PBEsol gives HgS in P6₃mc, hexagonal (started as P63mc (form 1)) an E_f of -0.17 eV/atom. Experiment gives HgS (P3121) a formation enthalpy of -58.2 kJ/mol (298 K, red form).

revPBE predicts that spinel ZnCr2S4 in Fd-3m (remark: doubtful: it includes the strain energy of another functional's geometry) has an E_f of -0.71 eV/atom.